aqueous [Ti(C8H5O4)(OH)3(H2O)2], distorted octahedral, singlet, ligand bound by 1 carboxyl O, protonated at carboxyl O; ligand, in any protonation state: phthalate / B3LYP-D4/C-PCM with no outer waters / O–H bond length for the most positively charged H: 0.970 angstrom / zero point energy EZP: 544.9 kJ/mol / titanium coordination number (CN): 6
a-Al₂O₃ with an OH site density of 7.2 sites/nm², reaction [C6H6N]* + Mo(PhEt)2 → [C6H6N]Mo(PhEt)* + PhEt (Mo(PhEt)2 = bis(ethylbenzene)molybdenum) at a full inhibitor layer of aniline (bound by aniline + OH* → C6H6N* + H2O; 4.5 per nm²), 1.11 nm² cell / optB88-vdW//r²SCAN+rVV10 (remark: not checked against measurements; from a constrained structure, not a true saddle; one patch of a glass that a learned potential made; the slab has a lower form) / energy of the transition state with respect to the separated reactants: 3.26 eV
a single W adatom on bare RuAl(110) / r²SCAN+rVV10 (remark: this method missed its lab check on barriers; the program warned about an electronic state; the slab's magnetism may be an artefact) / activation energy for adatom hopping along the easiest direction: 1.691 eV
Al (aluminium) [Fm3̄m], under a constant hydrostatic tension of 2 GPa, in tension along [111], other stresses relaxed, stress and strain counted from the hydrostatic state / r2SCAN / relative change in volume ΔV/V0 under 1% tensile strain: 0.4 % / relative change in volume ΔV/V0 under 2.5% tensile strain: 1.2 % / relative change in volume ΔV/V0 under 5% tensile strain: 2.5 % / relative change in volume ΔV/V0 under 7.5% tensile strain: 4.0 % / relative change in volume ΔV/V0 under 10% tensile strain: 5.7 % / relative change in volume ΔV/V0 under 12.5% tensile strain: 7.5 %
gas-phase dissociative electron attachment e⁻ + Hf(EtCp) → Hf + EtCp⁻ / ωB97M-V//ωB97X-D3(BJ) (remark: not checked against measurements; an atom's spin-orbit lowering may be too small) / thermochemical onset at 0 K: 2.49 eV
gaseous AgCl(CO), name: carbonylchlorosilver / binary-encounter-Bethe (BEB) theory on Hartree-Fock orbitals with an ωB97M-V threshold (remark: not checked against measurements; Hartree-Fock's electronic state may differ from DFT's) / peak total electron-impact ionisation cross-section: 10.7 Å² / electron energy at the ionization cross section maximum: 80 eV
Si3N4, recoiling N atom, β-Si3N4 structure, on a threefold axis, bonded to 3 Si, 182-atom cell at 0 K, kicked about 3° off [11-20], 22° from pointing at a bonded neighbour, on a line that passes 0.2 Å from the N atom 4.8 Å ahead, one trajectory after a recoil of 32.6 eV / r²SCAN molecular dynamics / displacement of the primary knock-on atom from its lattice site at 25.7 fs: 2.39 angstrom / displacement of the primary knock-on atom from its lattice site at 39.37 fs: 2.69 angstrom / displacement of the primary knock-on atom from its lattice site at 58.36 fs: 2.54 angstrom / displacement of the primary knock-on atom from its lattice site at 87.66 fs: 2.31 angstrom / displacement of the primary knock-on atom from its lattice site at 129.71 fs: 1.83 angstrom / displacement of the primary knock-on atom from its lattice site at 195.67 fs: 2.26 angstrom
diamond cubic elemental silicon [Fd3̄m], substitutional Sc (Sc(Si)), net spin 1 μB at charge 0 and 0 μB at charge -1 / DD-r²SCAN (remark: other motions may carry the capture; from an extrapolated curve; such barriers missed their lab check, and real ones can be far lower) / Marcus activation energy for electron capture by the defect in charge state 0: 0.37 eV
substitutional Sr on the Pb site at the (101)-oriented head-to-tail 90° domain wall of tetragonal PbTiO₃, charge 0, defect at (0, 0, 0) of the non-polar parent's cell, one defect per 89 Å² of wall / r²SCAN+rVV10 (remark: not checked against measurements) / binding energy of the defect to the domain wall, positive for attraction: 0.044 eV / magnitude of the energy change of the defect from one domain to the other: 0.000 eV
Ir(111) with one fcc-bound O atom per four top-layer Ir atoms (2×2 periodicity), surface Ir atom (bonded to O and 9 Ir, and to O of the adsorbate; 1.2 Å below the adsorbate-free surface's top heavy atom; one of 4 alike) beside reacted O3 (split into O2 (on Ir) and O (on Ir)), coverage 0.98 per nm² / r²SCAN ΔSCF on r²SCAN+rVV10 geometries (remark: other products may be lower) / Fermi-referenced Ir 4f7/2 XPS binding energy calibrated to a single measured peak: 61.00 eV / Ir 4f7/2 chemical shift referenced to the substrate's own Ir 4f7/2 line: 0.20 eV / initial-state Ir 4f7/2 chemical shift referenced to the substrate signal: 0.15 eV / final-state term of ΔEB(Ir 4f7/2) relative to the substrate peak: 0.05 eV
BH₂Br* → BHBr* + H* on Mo(321) / RPBE//rev-vdW-DF2 (remark: not checked against measurements) / reaction energy E_rxn, non-interacting separate adsorbates: 0.00 eV
Al₂Ca [Fd3̄m], Al vacancy defect (v(Al)) / LAK + defect scattering theory (remark: not checked against measurements) / residual resistivity increase per at.% of defects, dilute limit: 17.2 μΩ cm per at.%
conversion of Y(OH)₂(OYCl₂(H₂O))(H₂O) into YCl₂(OOH)(H₂O) and Y(OH)₃(H₂O) by reaction with H₂O₂ in water, undissociated molecules at 1 mol/L in pure water, no explicit solvent / ωB97M-V/SMD//B3LYP-D4 (remark: checked against only a few measurements) / ΔG at 25 °C: 27.7 kJ/mol / electronic reaction energy: 41.4 kJ/mol
amorphous In-Ga-Zn oxide (In:Ga:Zn = 1:3:2), Ga atom (bonded to 5 O at 1.85 to 2.10 Å), defect-free, quenched sample 4 / HSE06 on r²SCAN geometries (remark: such values missed their lab check; a learned potential made the glass) / ⁷¹Ga quadrupolar coupling constant C_Q: -17.5 MHz
Al-doped rutile TiO₂ with 2 Al replacing Ti and 1 O vacancy per 16 formula units, lowest arrangement found, (101) film at -1% biaxial strain, space group P1, the ideal rutile cell's axes, single domain at 0 K and fixed strain / PBEsol (remark: the same calculation in r2SCAN+rVV10 missed its lab check; the rutile cell can't hold a distortion that may lower it; for one orientation of the dopants; seems to include a switch that may be irreversible; the cell is polar, so this may be a frozen ferroelectric's response; r2SCAN+rVV10 missed a lab check of how strain shifts anatase's soft mode; undoped rutile TiO2 comes out much too soft) / out-of-plane polarization change ΔP⊥ under a field of 1 MV/cm applied in the softer sense: 22.91 μC cm⁻² / dielectric energy storage density under 1 MV/cm perpendicular to the film for the softer field sign: 5.15 J/cm³
dissociative electron attachment to gas-phase SnHBr₂ yielding H⁻ and SnBr₂ / PBE0-D3(BJ)//ωB97X-D3(BJ) (remark: not checked against measurements) / thermochemical onset at 0 K: 0.50 eV
Ni adatom on free-standing single-layer 1H-MoS₂ under 6% biaxial tensile strain, with one S vacancy in the top face and one in the bottom face as close as possible / HSE06+rVV10 on r²SCAN+rVV10 geometries (remark: the same calculation in r2SCAN+rVV10 missed its lab check; the saddle is unconfirmed; a lower path may be missing) / transition-state energy for penetration relative to the free atom: -4.50 eV / relative energy of the pass-through transition state (zero: adatom on pristine sheet): -1.91 eV
hexagonal tantalum diboride / r²SCAN + Boltzmann transport (remark: this method missed its lab check) / electrical resistivity due to phonon scattering at 373 K, current along a: 15.5 μΩ-cm / electrical resistivity due to phonon scattering at 373 K, current along c: 15.1 μΩ-cm / average electrical resistivity over crystal directions at 373 K, phonon scattering only: 15.4 μΩ-cm
SrCuP [P6₃/mmc], r2SCAN structure / PBEsol + Boltzmann transport with a constant mean free path (remark: not checked against measurements; it has a gap, or nearly one, in some functional, so may be no metal) / transverse Lorentz-force magnetoresistance Δρ/ρ (mean over three axes, B × MFP = 100 T nm): 1.6 % / transverse Lorentz-force magnetoresistance Δρ/ρ (mean over three axes, B × MFP = 1000 T nm): 110 % / orbital contribution to the longitudinal magnetoresistance at Bλ = 100 T nm, averaged over x, y and z: 0.056 % / orbital contribution to the longitudinal magnetoresistance at Bλ = 1000 T nm, averaged over x, y and z: 1.4 %
rutile germanium oxide [P4₂/mnm], pair made of N at the O position and F at the O position (N(O)–F(O)), charge 0, atom: F with 3 Ge at 1.97 to 2.08 Å and 1 N at 2.49 Å, part of the defect / r²SCAN ΔSCF (remark: such values missed their lab check, which had only other elements) / ΔEB(F 1s) relative to F_O (q = +1): -0.74 eV / initial-state F 1s binding-energy shift with respect to the F_O defect with charge +1: -0.74 eV / final-state screening term in ΔEB(F 1s) relative to F_O(q = +1): 0.00 eV
the reaction MoOCl* → MoO* + Cl* on Si-terminated Mo5Si3(110) / r²SCAN+rVV10//rev-vdW-DF2 (remark: the same calculation in rev-vdW-DF2 missed its lab check; no saddle, and the path may rise further) / energy of the highest point on the proposed path relative to the adsorbed reactant: 0.21 eV
Pd on Fe(100) in pseudomorphic registry / RPBE (remark: the same calculation in r2SCAN+rVV10 missed its lab check on wetting) / cohesive energy per atom of the first monolayer on the substrate, including film–substrate bonding, vs. free atoms (positive = bound): 3.78 eV / ΔE_bury per atom (first ML beneath one substrate layer): 0.69 eV
gaseous nacnac, name: the neutral radical of the N,N'-dimethyl-2,4-pentanediiminato ligand / ωB97X-D3(BJ) / E_ZPE: 5.184 eV
F segregant at the Ti-terminated Rh(111)/TiN(111) coincidence interface, one solute atom per 1.00 nm², matched at 16:13 surface cells, rotated by 13.9°, TiN strained by -0.4% and -0.4% / PBEsol (remark: not checked against measurements; an idealized interface, with no sites tried inside the TiN) / lowest segregation energy, referenced to a substitutional site in bulk Rh (negative values favour segregation): -2.32 eV
Al₃Ta (tantalum trialuminide) [I4/mmm], (213) facet, outer planes as cut: Al/Ta/Al/Al at depths of 0.0/0.4/0.7/1.1 Å, axes: 3.8 × 3.8 × 8.6 Å / optB88-vdW//rev-vdW-DF2 (remark: not checked against measurements) / E_surf (at mid-range chemical potentials): 2.04 J m-2
zincblende gallium monoarsenide [F4̄3m], Hf at the Ga position (Hf(Ga)), charge +1, atom: Ga with 4 As at 2.44 to 2.48 Å, 4.1 Å from the defect / r²SCAN ΔSCF (remark: such values missed their lab check, which had only other elements; one k-point can split like atoms by about 0.3 eV) / Ga 2p core-level shift relative to the perfect crystal: 0.27 eV / Ga 2p initial-state CLS vs. defect-free bulk: 0.28 eV / screening contribution to the Ga 2p binding-energy shift with respect to the pristine crystal: -0.01 eV
organosilicate glass (SiCOH) with CH2 as a quarter of its bridges (modelled as Si32C16O48H32), reaction Si-O + HBr → Si-Br + H-O of one molecule with one Si-O bond, at one 1.64 Å bond picked for a low transition state, with the attacked Si bonded to 3 O and 1 C, and the leaving O to 2 Si at an angle of 135° to the bond, in the product / r²SCAN+rVV10 (remark: the glass is a bond-switching model) / Bader atomic charge Q of the attacked silicon centre: 3.01 e / Bader charge on the leaving O atom: -1.47 e / partial charge (Bader) on the molecule's Br: -0.70 e / AIM charge on the hydrogen atom being transferred: 0.65 e
aqueous oxidation of the Si-Si bond of SiH2-SiH2 in the ring SiH2(SiH2)3 (a cluster model of amorphous silicon) by peracetic acid, 3 further explicit waters, etchant at 1 mol/L, multistep oxidation / LC-ωPBE-D3(BJ)/SMD//B3LYP-D4 (remark: this method missed its lab check) / maximum Gibbs energy rise from the reactants or any minimum to a later transition state at 25 °C: 110.7 kJ/mol / log10 of the Eyring rate constant per bond (s⁻¹) at 25 °C and 1 M etchant: -6.6
monoclinic gallia, Ga vacancy defect (v(Ga)), charge 0, spin 1/2, on the Ga site with 4 O at a mean 1.84 Å, about C1 symmetry, nucleus: Ga with 4 O at 1.83 to 1.85 Å, 3.98 Å from the atom with the most spin / PBEsol on HSE06 geometries (remark: this charge is never the stable one; the isotropic part lacks core polarization) / isotropic hf interaction constant a of ⁶⁹Ga: 6.36 MHz / ⁶⁹Ga anisotropic hyperfine parameter b (A∥ = a + 2b): 1.32 MHz
dissociative electron attachment to gas-phase AlF(OH) yielding F⁻ and Al(OH) / CCSD(T)//ωB97X-D3(BJ) (remark: not checked against measurements) / thermochemical onset at 0 K: 1.28 eV
(101̄0) 180° domain wall in wurtzite Al₀.₁₆₇Ga₀.₈₃₃N, the zigzag inversion boundary IDB*, one random arrangement of 216 sites / LDA on r²SCAN+rVV10 geometries (remark: not checked against measurements) / domain wall energy density: 329 mJ/m² / average activation energy per unit wall area for moving a flat domain wall by one step: 554 mJ/m²
CH₃CH(CH₃)OH* → CH₃CH(CH₂)OH* + H* on Co(0001) / r²SCAN+rVV10//rev-vdW-DF2 (remark: not checked against measurements) / reaction energy E_rxn, non-interacting separate adsorbates: 0.01 eV